Simulation summary

Crystal, System, Functional, Remark, Result
atomic F on the Si-terminated tetragonal WSi2(112) surface, "the most weakly bound atom of an adsorbed layer of 4.8 F atoms/nm² (4 per cell), with the others left on the surface, most stable site", rev-vdW-DF2, -, Δz of F from the topmost clean-surface atoms (positive outward) 1.70 angstrom; minimum F–Si interatomic distance 1.63 angstrom; distance between F and its nearest F neighbour in the adsorbed layer 4.54 angstrom; Bader net atomic charge Q(F) -0.83 e
atomic F adsorbed on stepped Rh(211), "the most weakly bound atom of an adsorbed layer of 5.6 F atoms/nm² (4 per cell), with the others left on the surface, most stable site", rev-vdW-DF2, -, Δz of F from the topmost clean-surface atoms (positive outward) 0.97 angstrom; minimum F–Rh interatomic distance 2.14 angstrom; distance between F and its nearest F neighbour in the adsorbed layer 3.16 angstrom; Bader net atomic charge Q(F) -0.58 e
subsurface interstitial F under the Ni-terminated δ-Ni2Si(100) surface, "axes b < a < c, 1.9 F atoms/nm², most stable site 2.15 to 4.3 Å deep", rev-vdW-DF2, "metastable, as a structure with a displaced host atom lies lower", Δz of F from the topmost clean-surface atoms (positive outward) -3.90 angstrom; minimum F–Si interatomic distance 1.75 angstrom; minimum F–Ni interatomic distance 2.05 angstrom; Bader net atomic charge Q(F) -0.89 e
F at a subsurface interstitial site of the Si/Ti-terminated Ti5Si3(0001) surface, "2.1 F atoms/nm², most stable site 2.15 to 4.3 Å deep", rev-vdW-DF2, -, Δz of F from the topmost clean-surface atoms (positive outward) -3.82 angstrom; minimum F–Ti interatomic distance 2.25 angstrom; Bader net atomic charge Q(F) -0.87 e
F absorbed interstitially beneath the Si-terminated (021) surface of C49 TiSi2, "axes a < c < b, the most weakly bound atom of an adsorbed layer of 4.9 F atoms/nm² (4 per cell), with the others left on the surface, most stable site 2.37 to 4.73 Å deep", rev-vdW-DF2, the real surface would probably be partly covered by its own adatoms, Δz of F from the topmost clean-surface atoms (positive outward) -3.82 angstrom; minimum F–Si interatomic distance 1.76 angstrom; minimum F–Ti interatomic distance 2.15 angstrom; distance between F and its nearest F neighbour in the adsorbed layer 4.74 angstrom; Bader net atomic charge Q(F) -0.97 e
the transition state for diffusion of F into the Al-terminated θ-CuAl2(001) surface, "the most weakly bound atom of an adsorbed layer of 9.6 F atoms/nm² (7 per cell), with the others left on the surface, between its most stable site up to 2.15 Å deep and that 2.15 to 5 Å deep", rev-vdW-DF2, "the layer reconstructs the surface, and other reconstructions may be lower; a whole plane shifted sideways, so it may depend on the slab's size; the saddle leads to a state with a displaced host atom", Δz of F from the topmost clean-surface atoms (positive outward) -0.80 angstrom; distance between F and its nearest F neighbour in the adsorbed layer 3.00 angstrom
F adsorbed on Al/Co-terminated CoAl(110), "the most weakly bound atom of an adsorbed layer of 10.3 F atoms/nm² (7 per cell), with the others left on the surface, most stable site", rev-vdW-DF2, "magnetic, but relaxed without spin; metastable, as a structure with another adatom moved lies lower", Δz of F from the topmost clean-surface atoms (positive outward) 1.24 angstrom; minimum F–Al interatomic distance 1.78 angstrom; minimum F–Co interatomic distance 2.21 angstrom; distance between F and its nearest F neighbour in the adsorbed layer 2.51 angstrom; Bader net atomic charge Q(F) -0.79 e